Calculated properties

* SiN(C(CH₃)(NCH₃))(CH₃) adsorbate on Co–Si-terminated CoSi₂(110): rev-vdW-DF2 minimum bond length from adsorbed-species nitrogen to surface cobalt 2.02 angstrom, minimum bond length from adsorbed-species silicon to surface cobalt 2.42 angstrom, nearest-neighbor distance from adsorbate Si to surface Si 2.58 angstrom, longest intra-adsorbate C-N bond length 1.47 angstrom, intra-adsorbate C–C bond length 1.50 angstrom, internal N-Si bond length of the adsorbate 1.78 angstrom
* α-cristobalite SiO₂(101) surface with 4.9 single silanol groups per nm², band of the bend of OH bonded to Hf and Si (mixed with the Si-O stretch of OH bonded to Si; bend of OH bonded to Si; the higher in wavenumber of 2 such; 2 modes per cell) at the reacting site before the step Hf-O-H* + SiH(NMe2)3 → Hf-O-SiH(NMe2)2* + HNMe2 (earlier: HfCl4 binds at O-H and loses Cl as HCl, then H2O replaces the grafted group's Cl with OH, releasing HCl (three times)), supercell cross-section 1.6 nm²: r2SCAN+rVV10 (remark: not checked against measurements) IIR per cell (E ⊥ surface) 17 km/mol
* Mn_n cluster (n = 3) on a clean wurtzite ZnO(101̄0) slab, putative global minimum, unreacted with the surface: r2SCAN+rVV10 (remark: this method missed its lab check; rests on an intact structure that is metastable against reacting with the surface) cohesive energy per atom of the adsorbed cluster, including its bonding to the surface, vs. free atoms (positive = bound) 2.53 eV
* diamond cubic Si, pair made of substitutional Ga and substitutional Pt (Ga_Si–Pt_Si), ground-state configuration in each charge state: DD-r2SCAN charge-state transition level (0/+1) referenced to the VBM 0.43 eV, d(ET − EV)/dp, +1/0 level 1 meV/GPa, linear pressure coefficient of E_CBM − ε(+1/0) -18 meV/GPa